DFT results

crystal; symmetry; experiment; method; result
full-Heusler Co2MnGe; -; -; r2SCAN; "dν/dP of the highest-wavenumber mode 2.5 cm-1/GPa; Grueneisen coefficient of the highest-lying vibrational mode 1.83; minimum mode Grüneisen parameter for frequencies at or above 50 cm-1 1.83; B_0 211 GPa"
wurtz-stannite AgCd2GaS4; -; -; r2SCAN; "dν/dP of the highest-wavenumber mode 7.7 cm-1/GPa; Grueneisen coefficient of the highest-lying vibrational mode 1.39; minimum mode Grüneisen parameter for frequencies at or above 50 cm-1 -0.8; B_0 63 GPa"
Fe3N; C2221; Fe3N (ε, P6322): bulk modulus = 172 GPa; r2SCAN; "dν/dP of the highest-wavenumber mode 4.7 cm-1/GPa; Grueneisen coefficient of the highest-lying vibrational mode 1.40; minimum mode Grüneisen parameter for frequencies at or above 50 cm-1 -0.5; B_0 168 GPa"
LaYO3; Ibca, No. 73; -; r2SCAN; "dν/dP of the highest-wavenumber mode 5.3 cm-1/GPa; Grueneisen coefficient of the highest-lying vibrational mode 1.26; minimum mode Grüneisen parameter for frequencies at or above 50 cm-1 -1.7; B_0 134 GPa"
ZrGa; I4_1/amd, No. 141; -; r2SCAN; "dν/dP of the highest-wavenumber mode 3.6 cm-1/GPa; Grueneisen coefficient of the highest-lying vibrational mode 1.74; minimum mode Grüneisen parameter for frequencies at or above 50 cm-1 0.9; B_0 122 GPa"
Zr3Al2; P4_2/mnm, No. 136; -; r2SCAN; "dν/dP of the highest-wavenumber mode 5.0 cm-1/GPa; Grueneisen coefficient of the highest-lying vibrational mode 1.42; minimum mode Grüneisen parameter for frequencies at or above 50 cm-1 0.2; B_0 111 GPa"
SrLaAgTe3; Cmcm, No. 63; -; r2SCAN+rVV10; "dν/dP of the highest-wavenumber mode 3.0 cm-1/GPa; Grueneisen coefficient of the highest-lying vibrational mode 0.80; minimum mode Grüneisen parameter for frequencies at or above 50 cm-1 0.8; B_0 38 GPa"
AlH2P3O10·2H2O; P2/c, No. 13; -; r2SCAN+rVV10; "dν/dP of the highest-wavenumber mode -21.4 cm-1/GPa; Grueneisen coefficient of the highest-lying vibrational mode -0.20; B_0 34 GPa"